Simulation summary

* reaction CoCp(CO)2* + O* → CoCp(CO)* + CO2* on Co(0001): r2SCAN+rVV10//rev-vdW-DF2 (remark: the same calculation in rev-vdW-DF2 missed its lab check; its magnetic state may differ from rev-vdW-DF2's; only an estimate, as no saddle converged; the top lies below the separated reactants or products) activation barrier with respect to the separately adsorbed reactants 0.81 eV
* elementary step CHCHCHCCHCHO* + O* → CHCHCHCCHCO* + OH* on Ir(111): r2SCAN+rVV10//rev-vdW-DF2 (remark: the same calculation in rev-vdW-DF2 missed its lab check) activation barrier with respect to the separately adsorbed reactants 1.75 eV
* elementary step CH3OH* + Cl* → CH3O* + HCl* on Ru(0001): optB88-vdW//rev-vdW-DF2 (remark: the same calculation in rev-vdW-DF2 missed its lab check; only an estimate, as no saddle converged) activation barrier with respect to the separately adsorbed reactants 1.39 eV
* reaction Ta(N(CH3)2)3N* + H* → Ta(N(CH3)2)2N* + HN(CH3)2* on N-terminated ε-TaN(10-11): RPBE//rev-vdW-DF2 (remark: a lower path, on which other bonds change too, may exist) activation barrier with respect to the separately adsorbed reactants 2.13 eV
* the reaction (Cp)* + O* → cyclo[CCHCHCHCH]* + OH* on Mo(110): RPBE//rev-vdW-DF2 activation barrier with respect to the separately adsorbed reactants 1.50 eV
* NH* + O* → OH* + N* on the aluminum-terminated (110) surface of Al3Ta: r2SCAN+rVV10//rev-vdW-DF2 (remark: the same calculation in rev-vdW-DF2 missed its lab check) activation barrier with respect to the separately adsorbed reactants 1.23 eV
* reaction Mo(Cp)* + H* → Mo* + CpH* on Si-terminated tetragonal MoSi2(112): rev-vdW-DF2 (remark: this method missed its lab check; the saddle is only one stage's, and another may be higher; a much lower path may exist; DFT didn't follow the whole path) activation barrier with respect to the separately adsorbed reactants 2.93 eV
* the reaction TiNBr* + H* → TiN* + HBr* on N/Ti-terminated TiN(100): optB88-vdW//rev-vdW-DF2 (remark: the same calculation in rev-vdW-DF2 missed its lab check; freeing the products takes more than this barrier; only an estimate, as no saddle converged; a reactant or product has no intact minimum) activation barrier with respect to the separately adsorbed reactants 2.18 eV
* the reaction Si2H6* + I* → SiH3SiH2* + HI* on Si-terminated Mo3Si(110): rev-vdW-DF2 (remark: this method missed its lab check; an adsorbate has partly split) activation barrier with respect to the separately adsorbed reactants 1.49 eV
* elementary step C2H4* + O* → CH2CH* + OH* on Rh(211): rev-vdW-DF2 (remark: this method missed its lab check) activation barrier with respect to the separately adsorbed reactants 1.20 eV
* step in which adsorbed Al(CH3)2Cl2 and adsorbed NiCl react to give adsorbed Al(CH3)Cl2 and adsorbed Ni(CH3)Cl on Al/Ni-terminated NiAl(110): r2SCAN+rVV10//rev-vdW-DF2 (remark: the same calculation in rev-vdW-DF2 missed its lab check; only an estimate, as no saddle converged) activation barrier with respect to the separately adsorbed reactants 0.63 eV
* elementary step CH3C(N)NC(CH2)CHO* + O* → CH3C(N)NC(CH2)CO* + OH* on Cu(111): RPBE//rev-vdW-DF2 activation barrier with respect to the separately adsorbed reactants 0.88 eV